According to DFT (PBEsol), Al₄CN₂S (No. 121) has a formation energy of -0.91 eV per atom.
At the DFT-LDA level, NiRe₂O₈ (nickel perrhenate) (No. 147) (spins parallel) shows a largest spin moment on one atom of 1.540 μB.
According to MACE-MPA-0 (machine-learned potential), Ba₂OHI (No. 1) has a volume of 30.6 Å³ per atom.
At the DFT (PBEsol) level, In₂BP₂As (No. 8) shows a bulk modulus of 80 GPa.
According to TPSS, Cd₂SrAs₂ (No. 164) (+0.8% uniaxial strain along [0001]) has a calculated smallest direct gap of 0.204 eV.
According to HSE06 hybrid DFT, AlAgIBr₃ (No. 1) has a calculated band gap of 4.33 eV.
At the r2SCAN meta-GGA level, Mg₄SSe₃ (No. 31) shows a lattice constant a of 8.333 Å, a lattice constant b of 7.216 Å, a lattice constant c of 6.714 Å, a density of 3.012 g/cm³ and a mean distance to the nearest neighbour of 2.496 Å.
According to HISS+SOC, Pt6GaGe (I-42m) (+0.8% biaxial strain in the (001) plane) has a density of states within about 0.2 eV of the Fermi level of 0.404 states/eV per atom.
According to PBE0, In3Y4BN8 (P3m1) has a calculated smallest direct gap of 1.745 eV.
At the PET-OMat-S (machine-learned potential) level, Re₅V₃ (No. 123) shows a lowest optical phonon at the zone centre (negative if imaginary) of 71.76 cm⁻¹.
At the DFT (PBEsol) level, Hg₄SSe₃ (No. 12) shows a density of states within about 0.2 eV of the Fermi level of 0.466 states/eV per atom.
According to DFT (PBEsol), MoNb₂TaC₄ (No. 8) has a formation energy of -0.48 eV per atom.
According to mBEEF, Al₃PtIr₂ (No. 123) has a density of states within about 0.2 eV of the Fermi level of 0.203 states/eV per atom.
According to PET-OMAD-S (machine-learned potential), Al₈Ir (No. 139) (-1.5% biaxial strain in the (110) plane) has a volume of 15.0 Å³ per atom.
According to r2SCAN meta-GGA, FeCoAl (P63/mmc) (remark: doubtful) has a formation energy of -0.17 eV per atom.
At the r²SCAN+D3(BJ) level, Zr3Pt2S7Se3 (P3m1) shows a volume of 21.8 Å³ per atom.